First-principles data

[r²SCAN+rVV10] α-cristobalite SiO2(101) with 4.9 single silanols per nm², gain peak (mostly the O-H stretch of OH bonded to Hf and Si) in the infrared difference spectrum (after less before, reacting groups only, field normal to the surface, 20 cm-1 line width) of the step Hf-O-H* + SiMe3(NMe2) → Hf-O-SiMe3* + HNMe2 (earlier: HfCl4 binds at O-H and loses Cl as HCl, then H2O replaces the grafted group's Cl with OH, releasing HCl (three times)), 1.6 nm² cell (remark: such values missed their lab check in r2SCAN+rVV10; the product may have lower forms): harm. freq. = 3712 cm⁻¹